Computed values

Compound & Space group & Method & Remark & Result \\
\hline
Sc2CS & R-3m & DFT-PBEsol & doubtful & Drude plasma energy (along c) 1.626 eV; resistivity times mean free path, ρλ (along c) 95.37 10⁻¹⁶ Ω m² \\
rhombohedral TiCoGe2Si2 & R3m & DFT-PBEsol & - & bulk modulus 135 GPa \\